Simulation summary

Calculations on the isolated neutral Co–Tc diatomic system (lowest electronic state found, interaction energy divided by the bare nuclear Coulomb repulsion) with scalar-relativistic r²SCAN (remark: not checked against measurements) yield a φ(r = 0.25 Å) of 0.175, a φ(r = 0.3 Å) of 0.135, a φ(r = 0.35 Å) of 0.106, a φ(r = 0.4 Å) of 0.0840, a φ(r = 0.45 Å) of 0.0673 and a φ(r = 0.5 Å) of 0.0547.
Calculations on the isolated neutral Ca–Y diatomic system (lowest electronic state found, interaction energy divided by the bare nuclear Coulomb repulsion) with scalar-relativistic r²SCAN (remark: not checked against measurements) yield a φ(r = 0.25 Å) of 0.187, a φ(r = 0.3 Å) of 0.147, a φ(r = 0.35 Å) of 0.120, a φ(r = 0.4 Å) of 0.0953, a φ(r = 0.45 Å) of 0.0760 and a φ(r = 0.5 Å) of 0.0620.
Calculations on an isolated pair of neutral Mg and Si atoms (lowest electronic state found, the interaction energy over the bare nuclei's repulsion) with scalar-relativistic r²SCAN (remark: not checked against measurements) yield a φ(r = 0.8 Å) of 0.0343, a φ(r = 0.9 Å) of 0.0249, a φ(r = 1 Å) of 0.0188, a φ(r = 1.1 Å) of 0.0146, a φ(r = 1.2 Å) of 0.0115 and a φ(r = 1.3 Å) of 0.00917.
Calculations on the isolated neutral Ge–Bi diatomic system (lowest electronic state found, interaction energy divided by the bare nuclear Coulomb repulsion) with scalar-relativistic r²SCAN (remark: not checked against measurements) yield a φ(r = 0.35 Å) of 0.0839, a φ(r = 0.4 Å) of 0.0663, a φ(r = 0.45 Å) of 0.0528, a φ(r = 0.5 Å) of 0.0419, a φ(r = 0.6 Å) of 0.0268 and a φ(r = 0.7 Å) of 0.0180.